compound; space group; functional; lowest zone-centre optic mode frequency (negative when imaginary) [1/cm]
In5PBi2Sb2; R3m, rhombohedral; LDA; 20.53